First-principles data

rhombohedral CaGdCoNi$_3$ [No. 160], (10$\bar{1}$1) slab by DFT-r2SCAN → surface energy per unit area 1.28 J m-2
KBaCu2Sb2 [P-3m1], (0001) surface by r2SCAN+rVV10 → surface energy per unit area 0.53 J m-2
tetragonal Sm$_5$Ir$_3$ [No. 130], (221) slab, alternate slab termination by DFT-r2SCAN (remark: perhaps lowered by a distortion) → surface energy per unit area 1.13 J m-2
monoclinic Mg$_2$Cd$_2$Te$_3$Se [No. 5], (101) slab by r2SCAN+rVV10 → surface energy per unit area 0.44 J m-2
Mn2SbTe [P-6m2], (0001) surface by DFT-r2SCAN → surface energy per unit area 0.49 J m-2
MgCdInAsSe2 [P3m1], (10-10) surface by DFT-r2SCAN → surface energy per unit area 0.62 J m-2
orthorhombic SrAuAl$_4$ [No. 63], (131) slab by DFT-r2SCAN → surface energy per unit area 0.88 J m-2
tetragonal Mg$_2$SnGeSb$_4$ [No. 82], (101) slab by DFT-r2SCAN → surface energy per unit area 0.56 J m-2
tetragonal Ag$_2$FeSnS$_4$ [No. 82], (112) slab by DFT-r2SCAN (remark: may be polar) → surface energy per unit area 0.41 J m-2
YScO3 [R-3], (02-21) surface by r2SCAN+rVV10 (remark: perhaps lowered by a distortion) → surface energy per unit area 1.58 J m-2
monoclinic Ag$_2$HgGeSe$_3$S [No. 8], (001) slab by r2SCAN+rVV10 → surface energy per unit area 0.37 J m-2
pyrochlore Pb2Ta2O7 [Fd-3m], (331) surface by DFT-r2SCAN → surface energy per unit area 0.99 J m-2